First-principles data

Within LDA, a free-standing 2D crystal of Bi₂OS₂ is found to have a VBM depth below vacuum of 5.21 eV.